| Crystal | Space group | Method | Result |
|---|---|---|---|
| orthorhombic V2Fe | #63 | DFT-LDA | density of electronic states g(E) within roughly 0.2 eV on either side of the Fermi level 1.063 states/eV per atom |
| tetragonal Mg3PtZn2 | #123 | HSE | density of electronic states g(E) within roughly 0.2 eV on either side of the Fermi level 0.221 states/eV per atom |
| trigonal Ru3Al2Sn | #164 | DFT-LDA | density of electronic states g(E) within roughly 0.2 eV on either side of the Fermi level 0.629 states/eV per atom |
| orthorhombic AlCoCuNi | #47 | GGA-PBEsol | density of electronic states g(E) within roughly 0.2 eV on either side of the Fermi level 0.751 states/eV per atom; Fermi-surface average of vF 2.396 10⁵ m/s; spin polarisation in the vicinity of the Fermi level -56.12 %; G_Hill 70.40 GPa; Hill-averaged Young's modulus 188.1 GPa; maximum local spin moment 0.730 μ_B |
| tetragonal ScTe | #129 | WC | density of electronic states g(E) within roughly 0.2 eV on either side of the Fermi level 0.665 states/eV per atom; Fermi-surface average of vF 3.677 10⁵ m/s |
| rhombohedral Zr2Ir3In2 | #166 | HSE | density of electronic states g(E) within roughly 0.2 eV on either side of the Fermi level 0.211 states/eV per atom; G_Hill 63.65 GPa; Hill-averaged Young's modulus 169.4 GPa; elastic tensor component C11 277.1 GPa; elastic tensor component C12 123.3 GPa; elastic tensor component C13 111.1 GPa |
| tetragonal AgV2Ga4 | #139 | AM05 | density of electronic states g(E) within roughly 0.2 eV on either side of the Fermi level 0.622 states/eV per atom |
| Hf2MoRu | P4/mmm | GGA-PBEsol | density of electronic states g(E) within roughly 0.2 eV on either side of the Fermi level 0.810 states/eV per atom; Fermi-surface average of vF 5.108 10⁵ m/s; G_Hill 83.62 GPa; Hill-averaged Young's modulus 219.1 GPa; elastic tensor component C11 312.9 GPa; elastic tensor component C12 146.6 GPa |